DFT results

Cp adsorbed on Ir(100) | rev-vdW-DF2 | d(C_ads–Ir_surf), shortest: 2.15 Å | longest intra-adsorbate C-C bond length: 1.50 Å